Simulation summary

- Fr₂TaOCl₅ in I4mm, tetragonal, (100) surface, 3.5 Å thick: r²SCAN+D3(BJ)-ATM ionization energy 6.64 eV
- La₂SbSe, (112̄0)-oriented film, parent-cubic {110} orientation, with a thickness of about 9 Å: SOGGA N(E) within ~0.2 eV of E_F 0.509 states/eV per atom
- Pd9Au2Ag in P4/mmm, In substituting for Au, 1 in 4: DFT-r2SCAN N(E) within ~0.4 eV of E_F 0.958 states/eV per atom
- WTi₃O₈ in C2/m, monoclinic: DFT-PBEsol N(E) within ~0.4 eV of E_F 0.522 states/eV per atom, largest local spin magnetic moment μ_spin 0.000 Bohr magnetons